Computed values

| Formula | Symmetry | Case | Functional | Remark | Specific surface energy [J/m2] | observed |
|---|---|---|---|---|---|---|
| AgAs4Co | P21/c, #14 | (010) surface, d_slab = 6.0 Å | DFT (PBE) | - | 0.45 | - |
| SeZn | - | (110) surface, d_slab = 8.0 Å | PET-OMat-S (machine-learned potential) | - | 0.30 | surface energy = 0.6 J/m² ((110) face, fracture energy, fracture experiments) |
| ordered Ge0.5Si0.5O2 | C2221, #20 | (110) surface, d_slab = 15.2 Å | DFT (PBEsol) | doubtful: it includes the strain energy of another functional's geometry | 0.86 | - |
| ordered In0.6Al0.4As0.4Sb0.6 | Imm2, #44 | (100) surface, d_slab = 8.9 Å | DFT (PBE) | - | 0.43 | - |
| CoNi2Si6 | I4/mmm, #139 | (100) surface, d_slab = 7.6 Å | DFT (PBEsol) | doubtful: it includes the strain energy of another functional's geometry | 1.69 | - |
| rutile TiO2 | P42/mnm | (100) surface, 4.6 Å film | optB86b-vdW | doubtful: it includes the strain energy of another functional's geometry | 0.99 | TiO2 (rutile, P42/mnm): mean surface energy = 2.2 J/m² (anhydrous surface) |
| MoP | P63/mmc, #194 | (10-10) surface, d_slab = 5.5 Å | SevenNet-0 (machine-learned potential) | - | 1.09 | - |
| ordered Ga0.5Al0.5Sb | R3m, #160 | (11-20) surface, d_slab = 4.3 Å | PBE+D3(BJ) | doubtful: it includes the strain energy of another functional's geometry | 0.61 | - |
| N2SiZn | R3m, #160 | (11-20) surface, d_slab = 6.2 Å | DFT (PBE) | - | 1.01 | - |
| CMoW | P21/c, #14 | (001) surface, d_slab = 9.1 Å | PET-MAD-S 1.6 (machine-learned potential) | - | 3.29 | - |
| ordered PbS0.5Se0.5 | R-3m, #166 | (11-20) surface, d_slab = 8.5 Å | revPBE | doubtful: it includes the strain energy of another functional's geometry | 0.23 | - |
| Al2Ru | I4/mmm, #139 | (100) surface, d_slab = 12.5 Å | PET-OMAD-S (machine-learned potential) | - | 2.52 | - |